{"compound": "Zr3Se4S2", "system": "nanosheet", "method": "PET-OMAD-S (machine-learned potential)", "remark": "doubtful: the cell and its end members may not have kept one structure", "ΔE_mix vs. isostructural 2D ZrSe2 and 2D ZrS2 [meV per atom]": -1.738}